crystal & space group & system & method & remark & result \\
\hline
sphalerite-type CdTe & - & fluorine–vacancy defect pair (F$_{Te}$–Vac$_{Cd}$), charge -1, atom: F with 2 Cd at 2.21 to 2.22 Å, part of the defect & r²SCAN ΔSCF & such values missed their lab check, which had only other elements & ΔE$_B$(F 1s) relative to F_Te (q = +1) -0.52 eV; F 1s BE shift due to initial-state effects, relative to the F-on-Te defect at q = +1 -0.54 eV; final-state contribution to the F 1s core-level shift relative to F on the Te site in charge state +1 0.02 eV \\
a single Zn adatom on Rh(100) & - & - & r²SCAN+rVV10 & this method missed its lab check on barriers; the program warned about an electronic state & lowest hopping diffusion barrier 0.661 eV \\
monolayer of MoS2, then modified (S replaced by F: 2.9 per nm²) & - & recoil ejection of MoF from the surface, kick along the outward normal to the group MoF as a whole with ligands that it shared with its neighbours, which has 3 Mo-S, 2 Mo-F and 1 F-Mo bonds to the surface and whose Mo lies 1.51 Å below the highest atom, 1.40 nm² cell at 0 K, one trajectory after a recoil of 11.29 eV, the departing fragment being the kicked atoms with any ligands that hung on them, less any that have broken away & r²SCAN molecular dynamics & - & inward force on the departing fragment at 13.73 fs 9.92 eV/Å; inward force on the departing fragment at 28.15 fs 2.60 eV/Å; inward force on the departing fragment at 46.95 fs 1.22 eV/Å; inward force on the departing fragment at 65.55 fs 0.90 eV/Å; inward force on the departing fragment at 88.39 fs 0.17 eV/Å; inward force on the departing fragment at 108.01 fs 1.42 eV/Å \\
reaction H2* + Cl* → HCl* + H* on Al-terminated D023-ZrAl3(110) & - & - & harmonic transition-state theory on rev-vdW-DF2 & this method missed its lab check on barriers; DFT didn't follow the whole path & log10 of the forward rate constant in s⁻¹ at 200 °C, per site at unit coverages -5.1; log10 of the forward rate constant in s⁻¹ at 300 °C, per site at unit coverages -2.6; log10 of the forward rate constant in s⁻¹ at 400 °C, per site at unit coverages -0.8; log10 of the backward rate constant in site⁻¹ s⁻¹ at 300 °C and unit coverages 10.7 \\
clean Si(111)-2×2 with adatoms & - & reaction Si3H8(g) → Si3H7* + H* (dissociative adsorption; Si3H7 goes to the Si rest atom and H to the Si adatom) at an adatom and the nearest rest atom (bare Si and bare Si), 1.54 nm² cell & r²SCAN+rVV10 & - & length of the newly formed Si-Si bond in the product 2.35 angstrom; length of the newly formed H-Si bond in the product 1.50 angstrom \\
Ni$_2$Al$_3$ & P$\bar{3}$m1, #164 & magnesium at the aluminum position (Mg$_{Al}$), most favorable crystallographically distinct site, rich conditions limited only by the pure elements or spontaneous vacancies, no other intermetallics or compounds included & optB86b-vdW on r²SCAN geometries & not checked against measurements & Mg impurity formation energy in the Ni-rich limit, referenced to bulk Mg -0.02 eV; Mg impurity formation energy in the Al-rich limit, referenced to bulk Mg 1.01 eV \\
Sn segregated to the coincidence interface between Mo(110) and N-terminated wurtzite AlN(000$\bar{1}$) & - & 1 solute per 0.84 nm², 6:5 surface unit cell match, twist angle 19.5°, AlN strain 1.4% and -0.6% & GGA-PBEsol & the same calculation in r2SCAN missed its lab check; an idealized interface, with no sites tried inside the AlN; includes a transfer of charge that parted faces wouldn't have & effect of solute on work of separation, per solute atom, Rice-Wang (positive = cohesion-enhancing, negative = embrittling), AlN-side fracture surface carrying the solute -3.89 eV \\
Si–Si scission by aqueous HF/H$_3$O⁺ in SiH(OH)$_2$-SiH$_3$ (Si cluster model) & - & 3 extra explicit H2O, [preassociated etchant] = 1 M, associative mechanism & ωB97M-V/SMD//B3LYP-D4 & this method missed its lab check & ΔE$_{el}$(separated reactants → product complex) -176.6 kJ/mol \\
SiH2Cl2 adsorbed on Co/Si-terminated CoSi(100) precovered with 13.7 Si per nm² & - & 1.17 nm² cell & rev-vdW-DF2 & - & net atoms-in-molecules (AIM) charge of the adsorbate -0.08 e; work function change upon adsorption, ΔΦ 0.31 eV; highest adsorbate normal-mode frequency (harmonic approximation) 2201 1/cm \\
a-In–Ga–Zn–O with cation ratio In:Ga:Zn = 5:1:6 & - & Zn atom (neighbours O at 1.84, 1.88 and 1.89 Å; nearest metal Zn at 2.94 Å; 2.34 Å from the defect) at an O vacancy (charge +2; the missing O was bonded to 1 In and 3 Zn; nearest metals Zn at 2.2 Å, In at 2.3 Å, Zn at 2.3 Å, Zn at 2.9 Å and Zn at 3.7 Å) & LAK ΔSCF on r²SCAN geometries & not checked against measurements; a learned potential made the glass; includes a lasting rearrangement of the glass; without the cell's charged background, about 0.2 eV higher per unit of positive charge & zinc 2p core-level binding energy minus its mean value in the film without defects 0.94 eV \\
the gas-phase ligand exchange ReF6 + Zn(C2H5)2 → Re(C2H5)F5 + Zn(C2H5)F & - & - & transition-state theory with Eckart tunneling on PBE0-D3(BJ)//ωB97X-D3(BJ) & not checked against measurements; strong spin-orbit coupling is left out & common logarithm of the high-pressure limiting rate coefficient in cm³ molecule⁻¹ s⁻¹ at 100 °C -21.4; common logarithm of the high-pressure limiting rate coefficient in cm³ molecule⁻¹ s⁻¹ at 200 °C -20.2; common logarithm of the high-pressure limiting rate coefficient in cm³ molecule⁻¹ s⁻¹ at 300 °C -19.3; common logarithm of the high-pressure limiting rate coefficient in cm³ molecule⁻¹ s⁻¹ at 400 °C -18.7 \\
ion-pair production in the gas phase (e + Si$_2$Br$_6$ → SiBr$_3$SiBr$_2$⁺ + Br⁻ + e) & - & parent molecule: hexabromodisilane & CCSD(T)//ωB97X-D3(BJ) & not checked against measurements & minimum energy thermochemically required for the reaction at 0 K 7.86 eV \\